With r2SCAN+SOC, we obtain for the (110) surface of AuAg4 (space group I4/mmm) (4.1 Å film) a density of states within about 0.2 eV of the Fermi level of 0.342 states/eV per atom.

With r2SCAN+SOC, we obtain for Y2InN(110) surface (space group Cmcm) (film thickness 10.3 Å) a density of states within about 0.2 eV of the Fermi level of 0.625 states/eV per atom.

With PBEsol, we obtain for ScTiIr(10-10) surface (space group P-62m) (film thickness 9.4 Å) a density of states within about 0.2 eV of the Fermi level of 1.338 states/eV per atom.

With r2SCAN, we obtain for Hf4NbZn5(101) surface (space group P4/mmm) (film thickness 13.0 Å) a density of states within about 0.2 eV of the Fermi level of 0.699 states/eV per atom.

Calculations on VRuNiGa(100) surface (space group I-4m2) (film thickness 3.8 Å) with PBEsol yield a density of states within about 0.2 eV of the Fermi level of 0.812 states/eV per atom.

Calculations on Sr4Mg3Zn2 (space group C2/m) with PBEsol yield a density of states within about 0.2 eV of the Fermi level of 0.841 states/eV per atom, a shear modulus (Hill average) of 10.66 GPa, a Young's modulus (Hill average) of 27.42 GPa, a Poisson's ratio (Hill average) of 0.287, a longitudinal speed of sound in a polycrystal of 3.344 km/s and a transverse speed of sound in a polycrystal of 1.828 km/s.

With PBEsol, we obtain for Ba2CuO4 (space group I4/mmm) a density of states within about 0.2 eV of the Fermi level of 0.533 states/eV per atom.

Calculations on IrPdSi2(110) surface (space group Pmc2_1) (film thickness 9.0 Å) with PBEsol yield a density of states within about 0.2 eV of the Fermi level of 0.405 states/eV per atom.

With r2SCAN+rVV10+SOC, we obtain for Nb3SiN(110) surface (space group Cmcm) (film thickness 9.4 Å) a density of states within about 0.2 eV of the Fermi level of 0.555 states/eV per atom.

With r2SCAN+D3(BJ)-ATM+SOC, we obtain for the (010) surface of Y6In5Ga (space group Cmmm) (15.6 Å film) a density of states within about 0.2 eV of the Fermi level of 0.635 states/eV per atom.

Calculations on Fe5Co3(100) surface (space group I4/mmm) (film thickness 4.0 Å) with r2SCAN yield a density of states within about 0.2 eV of the Fermi level of 0.706 states/eV per atom and a largest spin moment on one atom of 3.070 μB.

With mBEEF, we obtain for a two-dimensional (2D) nanosheet of NbMoSe4 (space group C2/m) (2-layer stack) a density of states within about 0.2 eV of the Fermi level of 0.523 states/eV per atom.

Calculations on La2Cr2CSi2 (space group I4/mmm) with HSE06 yield a density of states within about 0.2 eV of the Fermi level of 0.341 states/eV per atom.

With r2SCAN, we obtain for a slab model of the (110) surface of TiV2Mo (about 9 Å thick, with tantalum in place of the outermost titanium) a density of states within about 0.2 eV of the Fermi level of 1.290 states/eV per atom.

Calculations on Pt3Pd2Zn4(0001) surface (space group P-3m1) (film thickness 8.0 Å) with HISS (remark: doubtful) yield a density of states within about 0.2 eV of the Fermi level of 0.189 states/eV per atom.

Calculations on the (110) surface of CoNiAs (space group F-43m) (5.7 Å film) with PBEsol yield a density of states within about 0.2 eV of the Fermi level of 0.660 states/eV per atom.